First-principles data

elemental silicon-I, substitutional Mg atom, in its lowest form at each charge by HSE06 (remark: the spin is unsure) → transition level above the valence band top at a hydrostatic volume change of -1.5% (+1/0) 0.215 eV, transition level above the valence band top at a hydrostatic volume change of +1.5% (+1/0) 0.231 eV, transition level above the valence band top at -2% biaxial strain in the (001) plane in the most favourable orientation (+1/0) 0.029 eV, transition level above the valence band top at +2% biaxial strain in the (001) plane in the most favourable orientation (+1/0) 0.021 eV, transition level above the valence band top at -1% strain under uniaxial stress along [110] in the most favourable orientation (+1/0) 0.119 eV, transition level above the valence band top at +1% strain under uniaxial stress along [110] in the most favourable orientation (+1/0) 0.140 eV